Simulation summary

compound; system; theory; remark; binding energy offset of the ruthenium 3d5/2 photoemission peak from the substrate's own peak [eV]
bare RuAl(110); "surface Ru atom (bonded to 6 Al and 4 Ru, and to Ti of the adsorbate; 0.1 Å below the adsorbate-free surface's top heavy atom) beside reacted TiCl4 (split into Cl3Ti (on Al and Ru) and Cl (on Al and Ru)), coverage 1.00 per nm²"; PBEsol ΔSCF on r²SCAN+rVV10 geometries; "its lab check passed, but had no case like this; other products may be lower"; 0.43